Simulation summary

## orthorhombic RbYMnTe3 (#63)
r²SCAN+rVV10 results
average volume per atom: 34 A^3/atom

## tetragonal KNaGdNbO5 (#129)
DFT-r2SCAN results
formation enthalpy: -2.9 eV atom⁻¹

## monoclinic TaSe4 (#15)
r²SCAN+rVV10 results
calculated bandgap energy: 0.0 eV

## tetragonal Cu3Au4 (#139), neutral V_Cu center, Cu-rich limit
DFT-r2SCAN results
E_form: 0.5 eV